- oxygen on the Ru(0001)-supported Pt monolayer following 10 L O2 exposure at 450 K: kinetic Monte Carlo on BEEF-vdW (VASP) oxygen coverage 0.00 ML